With HISS, we obtain for a V_O–2H complex near the a-SiO2/β-Ga2O3(-201) interface (1.0 Å into β-Ga2O3 from interface 1) (remark: one site in one model; not checked against measurements) a binding energy (positive if bound) relative to 2 free H atoms (charge 0 before and after) of 6.26 eV and a binding energy (positive if bound) relative to 2 free H atoms (Fermi level at the CBM of β-Ga2O3) of 6.26 eV.

With HSE06, we obtain for a complex of one oxygen vacancy and 2 hydrogen atoms near the interface of Al2O3 on In0.5Ga0.5As(110) (0.3 Å inside the amorphous Al2O3 layer, measured from interface 1 with the upper (110) face of In0.5Ga0.5As) (remark: one site in one model; includes a wider rearrangement of the stack; the carrier is trapped on other atoms nearby; not checked against measurements) a binding energy (positive if bound) relative to 2 free H atoms (charge +1 before and after) of 2.95 eV.

With HISS, we obtain for a Si vacancy containing 2 H atoms close to the interface between Si3N4 and the underlying Si(001) (distance from interface 1 into the Si: 1.2 Å) (remark: one site in one model; the defect moves or rebonds away from this site; includes a wider rearrangement of the stack; not checked against measurements) a binding energy (positive if bound) relative to 2 free H atoms (charge +2 before and after) of 6.69 eV and a binding energy (positive if bound) relative to 2 free H atoms (charge +1 before and after) of 7.06 eV.

With r2SCAN, we obtain for a Si vacancy with added 2 H near the interface of SiO2 on the polar faces of 4H-SiC (0.7 Å into the 4H-SiC from interface 1, the Si face, (0001), of 4H-SiC against SiO2) (remark: one site in one model; not checked against measurements) a binding energy (positive if bound) relative to 2 free H atoms (charge -2 before and after) of 8.42 eV and a binding energy (positive if bound) relative to 2 free H atoms (Fermi level at the CBM of 4H-SiC) of 8.28 eV.

Calculations on an O vacancy with added 2 H near the interface of Al2O3 on As-terminated GaAs(001) (1.8 Å into the amorphous Al2O3 from interface 1, the upper As-terminated (001) face of GaAs against Al2O3) with HSE06 (remark: one site in one model; not checked against measurements) yield a binding energy (positive if bound) relative to 2 free H atoms (charge 0 before and after) of 4.81 eV, a binding energy (positive if bound) relative to 2 free H atoms (Fermi level at the VBM of GaAs) of 4.81 eV, a binding energy (positive if bound) relative to 2 free H atoms (Fermi level at mid-gap of GaAs) of 4.81 eV and a binding energy (positive if bound) relative to 2 free H atoms (Fermi level at the CBM of GaAs) of 4.81 eV.

With HSE06, we obtain for an O vacancy with added 2 H near the interface of SiO2 on the polar faces of GaN (0.7 Å into the amorphous SiO2 from interface 1, the Ga face, (0001), of GaN against SiO2) (remark: one site in one model; not checked against measurements) a binding energy (positive if bound) relative to 2 free H atoms (charge +2 before and after) of 6.04 eV, a binding energy (positive if bound) relative to 2 free H atoms (charge +1 before and after) of 5.60 eV, a binding energy (positive if bound) relative to 2 free H atoms (charge 0 before and after) of 5.81 eV, a binding energy (positive if bound) relative to 2 free H atoms (Fermi level at mid-gap of GaN) of 6.04 eV and a binding energy (positive if bound) relative to 2 free H atoms (Fermi level at the CBM of GaN) of 5.81 eV.